Simulation summary

Si–N bond-breaking step in the wet etching of SiCN (modeled by the Si(CH3)(NH2)2-NHSiH3 cluster) by aqueous HF with H3PO4, reactants plus 3 explicit H2O, preformed etchant complex conc. 1 M, associative mechanism | ωB97M-V/SMD//B3LYP-D4 (remark: this method missed its lab check) | electronic energy of the third intermediate relative to the separated reactants (adduct) -189.8 kJ/mol | electronic energy of the fourth transition state relative to the separated reactants (Si-N breaks) -161.9 kJ/mol | electronic energy of the product complex relative to the separated reactants -202.5 kJ/mol